Computed values

| Crystal | System | Theory | Remark | net unpaired spin inside the atomic Voronoi polyhedron [electrons] |
|---|---|---|---|---|
| Si | (Ga_Si–Zn_Si) defect complex, charge 0, spin 1/2, about Cs symmetry, nucleus: Si with 4 Si at 2.36 to 2.37 Å, 3.82 Å from the atom with the most spin, mean of 2 alike | DD-PBE0 on HSE06 geometries | probably depends on the cell's size | 0.017 |